{"compound": "cubic Ti2WAl", "space_group": "No. 225", "system": "(110) face, 6.7 Å thick", "method": "AM05", "remark": "doubtful: it includes the strain energy of another functional's geometry", "surface energy σ [J/m2]": 2.50}